wurtzite zinc oxide, Ga substituting for Zn next to Na substituting for Zn, charge 0, atom: Na with 4 O at 2.16 to 2.21 Å, part of the defect; r²SCAN ΔSCF (remark: such values missed their lab check, which had only other elements); Na 1s XPS chemical shift vs. Na on the Zn site (q = -1) 0.52 eV; Na 1s initial-state CLS vs. Na_Zn (q = -1) 0.51 eV; Na 1s XPS shift due to final-state effects (referenced to sodium substituting for zinc in the -1 charge state) 0.01 eV